Computed values

Task: estimate the DFT-r2SCAN result for Ca5Rh in No. 62.
Answer: average Bader volume of Ca 28.1 Å^3 and average Bader volume of Rh 65.7 Å^3

Q: What does DFT-r2SCAN give for Ta3Fe2 in No. 123?
A: The average Bader volume of Ta is 15.8 Å^3 and the average Bader volume of Fe is 14.2 Å^3.

Task: estimate the DFT-r2SCAN result for RbV2SbO8 in No. 62.
Answer: average Bader volume of Rb 25.4 Å^3, average Bader volume of V 7.6 Å^3, average Bader volume of Sb 8.8 Å^3 and average Bader volume of O 16.2 Å^3

Task: estimate the DFT-r2SCAN result for CeRu3B2 in No. 191.
Answer: average Bader volume of Ce 17.6 Å^3, average Bader volume of Ru 15.2 Å^3 and average Bader volume of B 7.8 Å^3

Task: estimate the DFT-r2SCAN result for Ca2Ni6GeC in No. 166.
Answer: average Bader volume of Ca 12.8 Å^3, average Bader volume of Ni 14.4 Å^3, average Bader volume of Ge 18.4 Å^3 and average Bader volume of C 8.6 Å^3

Task: estimate the DFT-r2SCAN result for Tb2Ir3Ge5 in No. 72.
Answer: average Bader volume of Tb 16.7 Å^3, average Bader volume of Ir 22.0 Å^3 and average Bader volume of Ge 16.0 Å^3

Task: estimate the DFT-r2SCAN result for Mn3Sc3S8 in C2/m.
Answer: average Bader volume of Mn 13.0 Å^3, average Bader volume of Sc 10.0 Å^3 and average Bader volume of S 27.7 Å^3

Task: estimate the DFT-r2SCAN result for CuNiSnS4 in No. 74.
Answer: average Bader volume of Cu 14.1 Å^3, average Bader volume of Ni 10.1 Å^3, average Bader volume of Sn 14.2 Å^3 and average Bader volume of S 22.4 Å^3

Q: What does DFT-r2SCAN give for CuPt-ordered GaAlAs2 in R3m?
A: The average Bader volume of Ga is 16.6 Å^3, the average Bader volume of Al is 7.4 Å^3 and the average Bader volume of As is 33.7 Å^3.

Task: estimate the r2SCAN+rVV10 result for Sr3As2F in C2/c.
Answer: average Bader volume of Sr 20.4 Å^3, average Bader volume of As 44.4 Å^3 and average Bader volume of F 15.9 Å^3

Q: What does DFT-r2SCAN give for CuAu7Ga2Sb2 in No. 139?
A: The average Bader volume of Cu is 11.8 Å^3, the average Bader volume of Au is 21.6 Å^3, the average Bader volume of Ga is 17.7 Å^3 and the average Bader volume of Sb is 24.7 Å^3.

Task: estimate the DFT-r2SCAN result for ScHf2Pt2 in No. 127.
Answer: average Bader volume of Sc 13.6 Å^3, average Bader volume of Hf 14.9 Å^3 and average Bader volume of Pt 27.0 Å^3

Q: What does DFT-r2SCAN give for ZnPtTeO6 in P42nm?
A: The average Bader volume of Zn is 8.1 Å^3, the average Bader volume of Pt is 12.5 Å^3, the average Bader volume of Te is 9.0 Å^3 and the average Bader volume of O is 11.5 Å^3.

Q: What does DFT-r2SCAN give for Hf3CBi in No. 63?
A: The average Bader volume of Hf is 16.0 Å^3, the average Bader volume of C is 14.9 Å^3 and the average Bader volume of Bi is 31.1 Å^3.

Q: What does DFT-r2SCAN give for Co2NiSb6 in No. 162?
A: The average Bader volume of Co is 13.3 Å^3, the average Bader volume of Ni is 14.5 Å^3 and the average Bader volume of Sb is 24.3 Å^3.

Task: estimate the DFT-r2SCAN result for Zr6NiZn2 in No. 189.
Answer: average Bader volume of Zr 18.8 Å^3, average Bader volume of Ni 20.6 Å^3 and average Bader volume of Zn 22.3 Å^3